Relaxed structures from a DFT study of these cases:
- an O vacancy with added F near the interface of amorphous Al2O3 on monolayer WSe2
- an O vacancy near the interface of amorphous Al2O3 on monolayer WSe2

They can include metastable forms and reference structures, such as a clean host or a free molecule. Learned potentials proposed many of the starting structures, and made any amorphous part.

A periodic cell (Al64FH8O100Se32W16, charge -1), relaxed in r2SCAN+rVV10:
221
Lattice="13.1978 0 0 0 11.4296 0 0 0 19.3007" pbc="T T T"
Se 7.251 1.041 1.548
Se 3.939 6.718 1.526
Se 7.253 6.727 1.541
Se 2.283 9.6 1.539
Se 5.591 9.605 1.518
Se 8.902 9.606 1.548
Se 0.66 1.012 1.605
Se 3.936 1.03 1.551
Se 10.551 1.035 1.592
Se 2.281 3.875 1.565
Se 5.592 3.875 1.558
Se 8.89 3.9 1.595
Se 12.179 3.912 1.624
Se 0.626 6.739 1.575
Se 10.539 6.767 1.604
Se 12.185 9.611 1.568
W 2.312 0.064 3.233
W 5.594 0.077 3.205
W 8.883 0.076 3.226
W 3.937 2.93 3.23
W 7.24 2.933 3.237
W 2.3 5.781 3.218
W 5.593 5.789 3.211
W 3.946 8.632 3.18
W 7.232 8.643 3.19
W 0.643 8.654 3.223
W 10.54 8.664 3.248
W 12.199 0.071 3.253
W 0.65 2.935 3.259
W 10.532 2.939 3.263
W 8.886 5.802 3.251
W 12.18 5.806 3.269
Se 0.663 1.02 4.903
Se 3.959 1.021 4.894
Se 7.229 1.023 4.892
Se 10.53 1.016 4.909
Se 2.302 3.89 4.914
Se 5.586 3.89 4.895
Se 8.873 3.889 4.922
Se 12.19 3.89 4.934
Se 0.66 6.747 4.887
Se 3.949 6.741 4.867
Se 7.223 6.761 4.886
Se 10.528 6.767 4.928
Se 2.323 9.571 4.868
Se 5.578 9.593 4.851
Se 8.852 9.593 4.869
Se 12.2 9.601 4.912
H 1.425 7.581 7.026
H 1.674 11.219 7.18
H 9.576 6.293 7.477
O 12.32 0.561 7.666
O 9.718 10.2 7.738
H 7.42 8.26 7.791
O 7 9.141 7.752
O 1.451 10.523 7.811
O 1.405 2.158 7.895
O 9.473 5.447 7.921
Al 10.601 0.346 8.018
O 1.341 7.617 7.992
O 6.514 0.161 8.105
O 9.059 1.076 8.095
O 6.862 6.102 8.081
O 4.22 7.456 8.092
O 7.08 3.367 8.234
O 11.689 3.239 8.299
O 12.054 5.993 8.284
Al 8.008 10.746 8.301
O 4.293 1.864 8.358
Al 12.967 2.138 8.44
O 12.121 8.945 8.355
O 4.386 4.685 8.463
Al 5.326 8.89 8.464
Al 5.379 3.248 8.61
O 4.171 10.219 8.598
Al 12.979 10.542 8.594
Al 12.875 7.375 8.716
Al 10.941 4.735 8.804
Al 7.955 4.955 8.784
Al 5.043 0.323 8.94
Al 5.362 6.257 8.857
Al 8.284 2.309 9.005
Al 2.741 7.283 9.036
Al 2.617 1.947 9.061
Al 10.544 9.4 9.076
Al 2.422 10.219 9.363
O 9.334 3.655 9.464
O 11.318 11.009 9.635
O 2.321 5.79 9.845
O 5.908 7.972 9.824
O 9.738 8.112 9.85
O 2.662 0.423 10.005
O 0.699 10.04 10.026
O 8.385 10.371 10.048
Al 3.61 4.536 10.142
O 13.127 1.692 10.21
O 2.856 8.606 10.22
O 7.551 1.451 10.31
O 2.478 3.122 10.406
O 5.292 3.326 10.427
O 0.131 7.377 10.457
O 7.621 5.062 10.593
O 10.668 5.455 10.615
O 4.904 5.842 10.608
O 5.045 0.549 10.694
Al 11.91 0.698 11.141
Al 1.032 5.939 11.107
Al 8.52 8.883 11.109
Al 9.303 4.316 11.213
Al 8.52 0.235 11.349
O 0.11 4.415 11.257
Al 10.668 7.181 11.261
Al 6.133 1.75 11.421
Al 13.154 9.148 11.368
Al 0.899 2.719 11.513
Al 6.052 4.7 11.484
Al 5.751 7.616 11.502
O 10.182 0.918 11.633
O 11.421 8.803 11.641
Al 3.474 0.534 11.654
F 8.415 2.991 11.835
O 9.072 7.401 11.986
Al 2.961 8.569 12.012
O 6.893 8.885 12.025
O 10.626 3.456 12.179
Al 11.815 4.706 12.206
O 12.57 10.768 12.235
O 3.573 10.282 12.395
O 7.091 0.488 12.488
O 1.806 0.939 12.528
O 2.003 6.23 12.495
O 1.277 8.832 12.548
O 9.061 10.039 12.465
O 12.543 1.779 12.634
O 6.371 3.209 12.588
O 6.437 6.279 12.614
O 11.694 6.451 12.635
O 4.383 7.728 12.626
O 4.201 1.804 12.788
O 4.413 4.738 13.044
Al 10.83 9.96 13.043
O 1.778 3.41 13.068
Al 10.589 1.906 13.232
O 8.79 5.07 13.193
Al 8.109 6.658 13.172
Al 0.27 0.439 13.471
Al 7.894 3.627 13.586
Al 7.418 9.569 13.611
Al 2.638 5.103 13.708
Al 5.001 6.389 13.791
Al 2.697 1.884 13.89
Al 5.117 3.143 13.892
O 12.294 4.316 13.883
O 10.815 0.045 14.031
O 8.73 2.139 14.012
Al 7.464 0.954 14.124
Al 3.95 10.326 14.119
Al 11.847 7.01 14.281
O 7.923 7.973 14.35
O 11.013 8.638 14.343
Al 1.185 8.928 14.286
Al 0.523 3.518 14.411
O 5.582 9.903 14.61
O 6.584 4.209 14.749
O 0.484 10.496 14.71
O 3.567 6.201 14.846
O 2.884 9.049 14.835
O 7.922 10.836 14.776
O 3.298 0.385 14.864
O 6.064 1.708 14.904
O 0.927 1.808 14.862
O 0.248 7.588 14.947
O 11.058 2.282 14.988
O 3.633 3.114 14.97
O 1.467 4.864 15.069
Al 11.261 4.036 15.354
O 5.893 6.864 15.427
O 11.169 5.943 15.52
Al 10.655 0.598 15.724
O 9.575 4.149 16.078
Al 7.604 7.571 16.089
Al 10.6 8.868 16.09
O 12.864 3.574 16.28
Al 4.446 6.382 16.338
Al 6.686 4.634 16.436
Al 5.788 10.103 16.386
O 9.054 1.123 16.536
O 9.439 7.655 16.541
O 9.947 10.392 16.468
Al 0.212 10.514 16.541
Al 8.271 10.867 16.535
O 12.246 0.446 16.555
Al 3.223 0.479 16.635
Al 3.062 8.909 16.649
Al 6.096 1.716 16.674
Al 0.251 1.79 16.654
Al 3.662 3.44 16.718
Al 0.955 4.785 16.745
Al 9.72 5.886 16.719
Al 0.216 7.752 16.766
O 7.199 9.16 16.808
O 4.913 4.734 16.939
O 7.814 5.909 16.853
O 12.179 9.011 16.882
Al 9.021 2.774 17.045
O 1.375 9.12 17.009
O 4.088 10.346 16.958
O 6.625 0.106 17.069
O 1.514 0.465 17.087
O 4.351 1.818 17.17
O 7.194 3.048 17.194
O 2.113 3.658 17.426
O 3.819 7.575 17.358
O 0.428 6.235 17.501
O 10.551 5.504 18.237
O 10.243 2.841 18.324
H 11.466 5.811 18.273
O 12.753 2.133 18.397
H 11.742 2.347 18.358
H 10.438 3.805 18.454
H 13.16 2.866 18.879

A periodic cell (Al64FH8O100Se32W16, charge -1), relaxed in r2SCAN+rVV10:
221
Lattice="13.1978 0 0 0 11.4296 0 0 0 19.3007" pbc="T T T"
Se 0.44 0.996 1.644
Se 3.726 1.015 1.611
Se 7.029 1.03 1.616
Se 10.331 1.029 1.631
Se 2.067 3.867 1.614
Se 5.376 3.869 1.615
Se 8.674 3.889 1.638
Se 0.41 6.729 1.609
Se 3.724 6.713 1.592
Se 7.032 6.724 1.616
Se 10.315 6.756 1.637
Se 2.077 9.586 1.599
Se 5.381 9.594 1.596
Se 8.679 9.601 1.612
Se 11.969 9.599 1.609
Se 11.962 3.901 1.665
W 2.091 0.055 3.285
W 5.376 0.066 3.279
W 8.674 0.076 3.285
W 11.98 0.061 3.294
W 0.43 2.922 3.297
W 3.722 2.918 3.284
W 7.025 2.929 3.293
W 10.319 2.93 3.304
W 2.072 5.776 3.271
W 5.368 5.774 3.277
W 8.681 5.789 3.304
W 11.965 5.802 3.302
W 0.422 8.634 3.267
W 3.734 8.619 3.253
W 7.021 8.64 3.268
W 10.328 8.652 3.291
Se 0.44 1.011 4.944
Se 0.427 6.734 4.945
Se 3.717 6.725 4.934
Se 7.015 6.737 4.946
Se 2.092 9.559 4.916
Se 5.367 9.58 4.936
Se 8.662 9.598 4.931
Se 3.73 1.015 4.955
Se 7.019 1.022 4.956
Se 10.327 1.017 4.962
Se 2.076 3.879 4.959
Se 5.367 3.874 4.953
Se 8.67 3.88 4.97
Se 11.976 3.889 4.969
Se 10.325 6.76 4.971
Se 11.986 9.591 4.955
H 7.764 8.077 7.22
H 1.647 8.322 7.274
H 1.721 11.311 7.387
O 12.301 0.498 7.679
O 9.634 5.46 7.825
O 1.488 1.91 7.866
H 9.77 6.423 7.875
O 7.491 8.677 7.923
O 9.898 10.069 7.872
O 1.505 10.49 7.863
O 1.579 7.657 7.976
O 7.204 3.46 8.149
Al 10.618 0.237 8.197
O 11.876 3.227 8.173
O 4.568 7.47 8.221
O 12.258 5.948 8.307
O 12.267 8.894 8.34
O 6.434 10.725 8.276
O 8.95 0.821 8.357
O 4.344 1.736 8.426
Al 13.043 2.032 8.389
O 4.676 4.551 8.425
Al 8.198 10.485 8.363
Al 5.563 9.074 8.55
Al 13.032 10.496 8.627
Al 11.101 4.687 8.681
O 7.257 6.315 8.714
Al 13.071 7.357 8.683
O 4.14 10.166 8.729
Al 5.593 3.006 8.793
Al 8.202 4.821 8.772
Al 5.53 6.094 8.848
Al 2.98 7.286 9.042
Al 5.2 0.269 9.1
Al 2.672 1.823 9.091
Al 8.207 2.207 9.132
O 9.489 3.518 9.206
O 9.802 7.677 9.279
Al 10.718 9.21 9.292
Al 2.467 10.151 9.473
O 6.581 1.579 9.609
O 2.453 5.737 9.709
Al 8.04 7.877 9.681
O 11.434 10.98 9.701
O 6.229 8.265 10.049
O 8.395 9.867 10.043
O 2.6 0.374 10.128
Al 3.717 4.469 10.054
O 0.739 9.979 10.086
O 13.15 1.68 10.194
O 2.451 3.13 10.304
O 2.938 8.492 10.325
O 0.296 7.314 10.436
O 10.665 5.279 10.54
O 5.008 5.855 10.541
O 5.15 3.349 10.579
O 7.743 4.664 10.64
O 4.971 0.283 10.849
F 8.57 2.21 10.919
Al 9.359 3.883 10.994
Al 1.158 5.871 10.985
Al 10.472 7.081 10.999
O 11.337 8.697 10.999
Al 12.041 0.589 11.179
O 0.111 4.451 11.242
Al 13.13 9.013 11.331
Al 5.902 1.711 11.439
Al 0.898 2.765 11.427
O 8.721 7.329 11.428
Al 6.088 4.704 11.525
Al 7.871 10.452 11.608
Al 5.814 7.902 11.706
Al 3.429 0.304 11.752
O 10.446 0.559 11.928
O 10.591 3.31 12.116
Al 11.708 4.732 12.104
Al 2.863 8.204 12.107
O 7.112 0.529 12.253
O 6.662 9.302 12.347
O 12.573 10.588 12.31
O 2.207 6.258 12.351
O 11.442 6.519 12.543
O 3.512 10.078 12.501
O 12.736 1.759 12.626
O 6.616 3.203 12.573
O 6.51 6.369 12.566
O 1.197 8.693 12.599
O 1.922 0.782 12.685
O 4.338 1.78 12.755
O 4.431 7.668 12.757
O 8.997 9.931 12.839
O 1.854 3.387 12.967
O 4.58 4.711 12.985
Al 8.222 6.688 12.977
Al 10.722 10.33 13.03
O 8.861 5.107 13.243
Al 10.613 1.818 13.263
Al 0.334 0.397 13.531
Al 2.738 5.05 13.63
O 8.777 2.192 13.799
Al 7.963 3.749 13.792
O 12.274 4.346 13.753
Al 5.132 6.324 13.825
Al 7.513 0.996 13.9
Al 2.783 1.846 13.9
Al 5.235 3.129 13.853
Al 7.451 9.483 13.93
Al 11.769 7.109 14.188
O 11.024 8.756 14.249
Al 3.965 10.189 14.186
O 11.009 0.116 14.256
Al 0.514 3.507 14.269
O 7.99 7.834 14.334
Al 1.151 8.958 14.316
O 6.187 1.761 14.837
O 6.574 4.286 14.791
O 3.651 6.098 14.818
O 5.574 9.799 14.792
O 0.54 10.538 14.801
O 7.852 10.978 14.817
O 3.433 0.346 14.897
O 1.035 1.87 14.88
O 3.71 3.138 14.894
O 1.464 4.889 14.902
O 0.187 7.621 14.944
O 2.839 8.997 14.946
O 11.053 2.368 14.966
Al 11.271 4.108 15.271
O 11.168 5.985 15.427
O 5.941 6.82 15.511
Al 10.752 0.739 15.871
O 9.562 4.208 16.025
Al 10.618 8.987 16.011
Al 7.667 7.555 16.119
O 12.854 3.655 16.178
Al 4.428 6.389 16.346
Al 6.667 4.733 16.491
O 9.5 7.717 16.49
Al 5.806 10.105 16.522
O 9.959 10.49 16.51
Al 8.301 11.013 16.54
O 9.094 1.25 16.563
Al 6.159 1.756 16.618
Al 3.674 3.435 16.649
Al 0.949 4.838 16.581
Al 0.251 10.609 16.616
Al 3.301 0.47 16.659
O 12.353 0.613 16.683
Al 0.451 1.946 16.693
Al 9.783 5.949 16.68
Al 0.182 7.811 16.759
Al 3.031 8.923 16.753
O 7.267 9.177 16.784
O 7.874 5.939 16.934
O 12.172 9.102 16.859
O 4.879 4.747 16.974
O 6.646 0.152 17.124
O 1.608 0.517 17.124
O 4.409 1.851 17.119
Al 9.034 2.895 17.094
O 1.349 9.16 17.118
O 4.101 10.334 17.09
O 7.198 3.12 17.187
O 2.036 3.561 17.222
O 0.476 6.262 17.422
O 3.784 7.547 17.385
O 10.661 5.596 18.175
H 11.595 5.84 18.165
O 12.93 2.38 18.423
H 11.931 2.523 18.39
O 10.255 2.971 18.357
H 10.476 3.931 18.466
H 0.113 3.141 18.882

A periodic cell (Al64FH8O100Se32W16, charge -1), relaxed in HSE06+D3(BJ):
221
Lattice="13.1978 0 0 0 11.4296 0 0 0 19.3007" pbc="T T T"
Se 0.593 0.983 1.648
Se 3.871 0.998 1.613
Se 7.179 1.009 1.61
Se 10.484 1.006 1.633
Se 2.219 3.849 1.622
Se 5.526 3.847 1.614
Se 8.823 3.867 1.64
Se 0.565 6.71 1.625
Se 3.873 6.694 1.596
Se 7.185 6.703 1.603
Se 10.473 6.733 1.643
Se 2.223 9.569 1.607
Se 5.527 9.573 1.59
Se 8.834 9.578 1.603
Se 12.124 9.578 1.617
Se 12.116 3.883 1.674
W 3.884 8.603 3.24
W 7.174 8.619 3.245
W 2.241 0.037 3.278
W 5.526 0.046 3.256
W 8.822 0.049 3.264
W 12.131 0.043 3.283
W 0.584 2.902 3.293
W 3.874 2.901 3.273
W 7.173 2.906 3.277
W 10.466 2.907 3.293
W 2.228 5.755 3.267
W 5.527 5.757 3.258
W 8.824 5.77 3.285
W 12.118 5.781 3.3
W 0.576 8.617 3.266
W 10.476 8.634 3.279
Se 0.588 0.99 4.925
Se 3.889 0.995 4.927
Se 7.168 0.995 4.921
Se 10.469 0.989 4.929
Se 2.234 3.858 4.939
Se 5.523 3.859 4.924
Se 8.813 3.86 4.941
Se 12.123 3.863 4.946
Se 0.583 6.715 4.926
Se 3.881 6.709 4.908
Se 7.165 6.728 4.911
Se 10.465 6.739 4.943
Se 2.25 9.541 4.901
Se 5.522 9.563 4.897
Se 8.806 9.574 4.901
Se 12.131 9.572 4.932
H 1.643 8.191 7.226
H 1.693 11.26 7.306
O 7.301 8.836 7.627
O 12.276 0.525 7.706
H 9.655 6.37 7.692
H 7.591 7.911 7.716
O 1.417 1.995 7.9
O 9.589 5.435 7.896
O 9.89 10.052 7.89
O 1.478 10.498 7.859
O 1.544 7.651 8.019
Al 10.57 0.241 8.132
O 8.92 0.858 8.098
O 7.139 3.384 8.063
O 7.041 6.123 8.133
O 11.777 3.245 8.305
O 4.496 7.535 8.251
Al 8.161 10.445 8.295
O 6.441 10.842 8.344
Al 12.981 2.071 8.44
O 12.189 5.998 8.353
O 12.224 8.912 8.415
O 4.311 1.76 8.461
O 4.554 4.568 8.453
Al 5.658 9.112 8.51
Al 13.008 10.521 8.631
Al 8.047 4.831 8.68
Al 5.464 6.117 8.715
Al 13.046 7.379 8.713
O 4.166 10.189 8.744
Al 5.543 3.047 8.816
Al 11.049 4.741 8.75
Al 8.169 2.18 9.001
Al 5.168 0.293 9.149
Al 2.631 1.85 9.079
Al 2.956 7.33 9.092
O 9.306 3.562 9.37
Al 10.683 9.274 9.354
Al 2.478 10.195 9.44
O 9.583 7.934 9.637
O 6.538 1.705 9.695
O 11.382 11.028 9.716
O 2.439 5.788 9.792
O 6.414 8.248 9.941
Al 3.629 4.472 10.035
O 2.588 0.406 10.117
O 0.732 10.039 10.084
O 8.478 10.273 10.111
O 13.139 1.694 10.243
O 2.394 3.142 10.312
O 2.903 8.569 10.336
O 5.091 6.038 10.511
O 0.293 7.338 10.452
F 8.75 1.54 10.576
O 5.05 3.455 10.591
O 7.605 4.787 10.577
O 10.64 5.372 10.578
Al 8.116 8.586 10.696
O 4.941 0.325 10.897
Al 9.264 4.22 11.089
Al 1.127 5.899 11.054
Al 10.525 7.152 11.107
O 11.399 8.753 11.116
Al 12.039 0.598 11.184
O 0.084 4.45 11.255
Al 13.18 9.03 11.316
Al 0.907 2.785 11.427
Al 5.929 1.687 11.459
Al 6.011 4.727 11.512
Al 5.744 7.622 11.478
Al 8.742 11.419 11.474
Al 3.384 0.38 11.75
O 8.927 7.359 11.813
O 10.405 0.588 11.903
O 10.496 3.321 12.055
Al 11.695 4.698 12.111
Al 2.901 8.403 12.114
O 6.888 8.856 12.161
O 7.186 0.539 12.272
O 12.575 10.614 12.325
O 2.127 6.214 12.427
O 6.573 3.17 12.513
O 3.442 10.163 12.527
O 1.834 0.86 12.648
O 6.469 6.25 12.604
O 11.543 6.485 12.573
O 1.199 8.713 12.605
O 9.156 10.001 12.598
O 12.576 1.731 12.665
O 4.414 7.678 12.651
O 4.264 1.802 12.777
O 1.786 3.387 13.003
O 4.522 4.721 12.979
O 8.785 4.956 13.03
Al 8.134 6.581 13.096
Al 10.872 10.168 13.09
Al 10.655 1.85 13.263
Al 0.284 0.431 13.561
Al 7.751 9.419 13.555
Al 7.908 3.64 13.733
Al 2.688 5.056 13.665
O 8.749 2.111 13.761
Al 5.176 3.139 13.819
O 12.194 4.264 13.77
Al 5.053 6.38 13.785
Al 2.717 1.887 13.898
Al 7.463 0.917 13.953
O 10.968 0.081 14.21
Al 11.771 7.058 14.217
Al 3.848 10.278 14.222
Al 0.471 3.523 14.312
O 11.01 8.711 14.278
Al 1.099 8.948 14.32
O 8.058 7.83 14.352
O 6.577 4.245 14.744
O 7.839 10.806 14.686
O 6.144 1.743 14.808
O 3.607 6.131 14.81
O 5.395 9.873 14.806
O 0.474 10.526 14.793
O 3.289 0.414 14.912
O 0.922 1.855 14.871
O 3.662 3.175 14.888
O 1.408 4.894 14.936
O 2.764 9.025 14.939
O 10.991 2.326 15.007
O 0.151 7.612 14.962
Al 11.216 4.069 15.301
O 11.095 5.947 15.419
O 5.913 6.849 15.428
Al 10.653 0.661 15.829
O 9.475 4.177 15.963
Al 7.61 7.587 16.091
Al 10.58 8.937 16.054
O 12.822 3.635 16.199
Al 4.434 6.417 16.31
O 8.968 1.17 16.431
Al 6.651 4.695 16.44
O 9.459 7.692 16.536
Al 5.706 10.09 16.483
O 9.886 10.442 16.471
Al 8.197 10.886 16.452
Al 6.097 1.732 16.587
Al 3.657 3.474 16.646
Al 0.922 4.829 16.626
Al 0.193 10.578 16.611
Al 3.21 0.506 16.678
O 12.247 0.538 16.653
Al 0.289 1.877 16.666
Al 9.698 5.916 16.672
Al 2.993 8.947 16.739
Al 0.154 7.801 16.777
O 7.191 9.182 16.787
O 4.886 4.771 16.926
O 7.811 5.94 16.866
O 12.133 9.077 16.876
O 6.583 0.126 17.037
Al 8.969 2.811 16.99
O 1.504 0.525 17.116
O 4.358 1.869 17.099
O 7.152 3.084 17.142
O 1.307 9.152 17.117
O 4.008 10.379 17.11
O 2.068 3.662 17.278
O 3.804 7.593 17.337
O 0.406 6.254 17.432
O 10.551 5.484 18.15
O 10.19 2.858 18.246
H 11.462 5.782 18.2
O 12.801 2.282 18.401
H 11.802 2.422 18.362
H 10.388 3.813 18.394
H 13.168 3.018 18.901

A periodic cell (Al64FH8O100Se32W16, charge -1), relaxed in HSE06+D3(BJ):
221
Lattice="13.1978 0 0 0 11.4296 0 0 0 19.3007" pbc="T T T"
Se 0.684 1.1 1.643
Se 3.959 1.115 1.606
Se 7.267 1.126 1.603
Se 10.57 1.114 1.632
Se 2.309 3.965 1.609
Se 5.614 3.964 1.605
Se 8.906 3.985 1.634
Se 12.208 3.989 1.649
Se 0.657 6.83 1.608
Se 3.963 6.813 1.585
Se 7.272 6.821 1.589
Se 10.56 6.854 1.625
Se 2.312 9.691 1.597
Se 5.614 9.693 1.58
Se 8.92 9.697 1.595
Se 12.212 9.699 1.607
W 5.614 0.163 3.249
W 5.617 5.876 3.247
W 3.97 8.723 3.229
W 7.26 8.735 3.234
W 2.329 0.154 3.273
W 8.908 0.165 3.26
W 12.219 0.159 3.278
W 0.673 3.021 3.281
W 3.961 3.019 3.263
W 7.26 3.022 3.27
W 10.556 3.022 3.279
W 2.318 5.872 3.252
W 8.913 5.89 3.27
W 12.206 5.895 3.275
W 0.665 8.738 3.253
W 10.565 8.751 3.266
Se 0.674 1.11 4.919
Se 3.977 1.112 4.919
Se 7.254 1.113 4.915
Se 10.555 1.109 4.923
Se 2.321 3.977 4.929
Se 5.609 3.979 4.913
Se 8.904 3.98 4.926
Se 12.21 3.983 4.928
Se 0.669 6.831 4.904
Se 3.969 6.828 4.895
Se 7.255 6.845 4.899
Se 10.559 6.854 4.924
Se 2.337 9.66 4.896
Se 5.609 9.678 4.887
Se 8.89 9.686 4.894
Se 12.219 9.687 4.921
H 1.753 8.018 7.111
H 1.686 0.011 7.419
O 7.315 8.802 7.65
H 9.717 6.581 7.675
O 12.285 0.561 7.755
O 9.642 5.638 7.826
H 7.583 7.875 7.799
O 1.456 1.979 7.933
O 9.894 10.041 7.921
O 1.518 10.599 7.871
O 7.171 3.498 8.004
O 1.613 7.689 8.003
O 7.047 6.193 8.085
Al 10.599 0.207 8.192
O 9.008 0.901 8.189
O 6.435 10.848 8.19
O 11.943 3.372 8.25
O 12.224 6.098 8.26
O 4.518 7.567 8.275
Al 8.144 10.394 8.292
O 4.344 1.792 8.401
O 4.574 4.592 8.43
O 12.283 8.952 8.358
Al 13.016 2.101 8.453
Al 5.688 9.13 8.545
Al 11.103 4.827 8.633
Al 8.128 4.953 8.573
Al 13.053 10.55 8.641
Al 5.576 3.077 8.702
Al 5.478 6.138 8.671
Al 13.115 7.431 8.68
O 4.205 10.24 8.782
Al 8.215 2.287 8.864
O 9.456 3.63 9.029
Al 5.237 0.328 9.091
Al 2.702 1.89 9.08
Al 2.978 7.374 9.121
Al 10.75 9.218 9.344
Al 2.512 10.265 9.44
O 6.617 1.66 9.479
O 9.51 8.039 9.723
O 11.408 10.982 9.743
O 2.547 5.824 9.849
O 6.423 8.332 10.014
O 2.635 0.467 10.144
Al 3.754 4.52 10.084
O 0.766 10.08 10.1
O 8.303 10.41 10.076
O 13.126 1.735 10.28
O 2.479 3.197 10.306
O 2.949 8.643 10.33
O 0.443 7.362 10.388
O 5.22 3.443 10.517
O 7.785 4.823 10.509
O 10.662 5.351 10.486
O 5.184 5.996 10.484
F 8.488 2.336 10.734
Al 9.371 3.981 10.798
O 5.019 0.493 10.864
Al 1.169 5.903 11.047
O 11.505 8.585 10.979
Al 8.205 8.773 10.951
Al 10.448 7.106 11.087
Al 11.976 0.601 11.2
O 0.073 4.478 11.202
Al 6.164 1.786 11.266
Al 0.948 2.884 11.326
Al 0.02 9.003 11.279
Al 6.206 4.742 11.419
Al 5.772 7.613 11.48
Al 8.775 11.373 11.462
O 10.26 0.863 11.65
Al 3.466 0.466 11.757
O 8.885 7.313 11.878
O 10.446 3.424 12.085
Al 11.681 4.726 12.088
Al 2.984 8.548 12.086
O 7.283 0.621 12.187
O 6.794 8.908 12.276
O 9.274 9.873 12.26
O 12.437 10.534 12.32
O 6.58 3.232 12.5
O 2.02 6.114 12.501
O 3.604 10.214 12.519
O 6.464 6.218 12.61
O 11.503 6.466 12.558
O 4.388 7.629 12.62
O 1.269 8.759 12.573
O 1.823 0.716 12.693
O 12.449 1.615 12.72
O 4.128 1.824 12.816
O 1.688 3.297 12.976
O 4.409 4.679 12.963
Al 10.793 9.994 13.128
Al 10.56 1.859 13.208
Al 8.101 6.659 13.228
Al 0.267 0.358 13.521
O 8.762 5.135 13.587
Al 2.626 4.984 13.695
Al 4.979 6.276 13.75
O 8.698 2.192 13.794
Al 5.088 3.112 13.773
Al 7.849 3.722 13.801
O 12.156 4.256 13.764
Al 7.464 0.961 13.896
Al 2.636 1.836 13.91
Al 7.003 9.378 13.915
O 10.633 0.034 14.064
Al 11.726 6.952 14.224
Al 3.821 10.289 14.239
Al 0.397 3.443 14.292
O 10.934 8.601 14.302
Al 1.084 8.877 14.292
O 7.868 7.918 14.45
O 7.766 10.817 14.612
O 6.072 1.662 14.744
O 6.406 4.158 14.777
O 3.539 6.102 14.815
O 5.412 9.774 14.798
O 0.393 10.438 14.756
O 0.876 1.785 14.87
O 3.575 3.146 14.898
O 0.12 7.547 14.918
O 2.757 9.015 14.913
O 3.275 0.376 14.952
O 10.96 2.261 14.956
O 1.358 4.779 14.962
Al 11.154 4.009 15.29
O 5.855 6.764 15.444
O 11.086 5.889 15.486
Al 10.561 0.603 15.724
O 9.484 4.085 16.074
Al 10.486 8.838 16.064
O 12.745 3.546 16.205
Al 7.55 7.491 16.163
Al 4.368 6.361 16.311
O 8.912 1.118 16.407
O 9.805 10.366 16.406
Al 8.138 10.866 16.393
O 12.154 0.44 16.545
Al 6.014 1.685 16.52
Al 6.546 4.634 16.459
Al 0.182 1.791 16.638
Al 0.85 4.728 16.641
O 9.38 7.592 16.567
Al 5.639 10.028 16.57
Al 0.104 10.488 16.569
Al 3.123 0.473 16.703
Al 3.573 3.425 16.654
Al 9.651 5.815 16.715
Al 0.085 7.709 16.738
Al 2.925 8.892 16.721
O 7.117 9.127 16.793
O 7.739 5.84 16.907
O 12.058 8.984 16.857
O 6.514 0.08 16.996
Al 8.892 2.735 17.038
O 4.788 4.727 16.968
O 1.407 0.436 17.107
O 4.29 1.817 17.097
O 7.072 3.009 17.128
O 1.237 9.069 17.062
O 3.944 10.33 17.084
O 1.99 3.569 17.315
O 3.802 7.588 17.323
O 0.377 6.184 17.418
O 10.463 5.425 18.231
H 11.654 2.291 18.349
O 10.075 2.752 18.332
H 11.374 5.72 18.292
O 12.655 2.139 18.376
H 10.285 3.704 18.471
H 13.021 2.862 18.897
